Calculated properties

At the r2SCAN+rVV10 level, the cubic Fe(100)/cubic LaBi(100) interface shows an interfacial work of separation of 1.43 J m⁻², a shortest interatomic distance across the interface of 2.73 Å and a work function of Fe minus that of LaBi of -0.0297 eV.
According to r2SCAN+rVV10, Fm-3m CdO(100) on P42/mnm SnO2(100), fit 2 has an interfacial work of separation of 0.705 J m⁻², a shortest interatomic distance across the interface of 2.05 Å and a dipole-induced potential shift at the interface of -2.21 eV.
According to r2SCAN+rVV10, Pm-3m PrCd(111) on Fm-3m LaBi(100) has an interfacial work of separation of 1.26 J m⁻², a shortest interatomic distance across the interface of 2.94 Å and a work function of PrCd minus that of LaBi of -0.204 eV.
According to r2SCAN+rVV10, Pnma YF3(010) on Pnma Sb2S3(100) has an interfacial work of separation of 0.289 J m⁻², a shortest interatomic distance across the interface of 2.66 Å and a dipole-induced potential shift at the interface of 0.487 eV.
At the r2SCAN+rVV10 level, the tetragonal InGaSb2(112) [zincblende (110)]/cubic AlSb(110) interface shows an interfacial work of separation of 1.36 J m⁻², a shortest interatomic distance across the interface of 2.65 Å and a dipole-induced potential shift at the interface of -0.0437 eV.
According to r2SCAN+rVV10, the hexagonal SrAg5(11-21)/tetragonal TiH2(101) interface has an interfacial work of separation of 1.50 J m⁻², a shortest interatomic distance across the interface of 2.04 Å and a work function of SrAg5 minus that of TiH2 of -0.494 eV.
At the r2SCAN+rVV10 level, I4/mcm SrS2(100) on Fm-3m SrSe(100), fit 2 shows an interfacial work of separation of 0.574 J m⁻², a shortest interatomic distance across the interface of 3.00 Å and a dipole-induced potential shift at the interface of 0.887 eV.
At the r2SCAN+rVV10 level, the cubic Li(100)/tetragonal HfSiS(001) interface shows an interfacial work of separation of 1.12 J m⁻², a shortest interatomic distance across the interface of 2.45 Å and a work function of Li minus that of HfSiS of -1.70 eV.